## Na2B2Se7 (space group P-1), neutral O interstitial, 44-atom cell, from the pure elements
MACE-MPA-0+D3(BJ) (machine-learned potential) results
defect formation energy: -1.66 eV

## CuC2N3 (space group Cmcm), substitutional Sc impurity at the Cu site, 16.7% Sc
GGA-PBEsol results
calculated widest gap near the Fermi level: 0.982 eV
calculated gap between filled and empty levels: 0.035 eV

## ordered Ta0.8Nb0.2Ir (space group P4/mmm)
SG4 results
density of states within about 0.4 eV of the Fermi level: 0.775 states/eV per atom

## BaSrIrAl (space group Cm)
SG4 results
volume: 33.8 Å³ per atom

## Ti5CuSb3 (space group P6_3/mcm), substitutional As impurity at the Sb site, 1 in 12
r2SCAN+SOC results
density of states within about 0.4 eV of the Fermi level: 0.675 states/eV per atom

## HfSi6C7 (space group Imm2)
GGA-PBEsol results
mean electron mass: 0.37 electron masses

## Li4BaAs2 (10-11) surface (space group R-3m), 11.4 Å film
mBEEF results
remark: doubtful: it includes the strain energy of another functional's geometry
surface energy: 0.48 J/m²

## V11Mo (space group Immm)
GGA-PBEsol results
bulk modulus: 204 GPa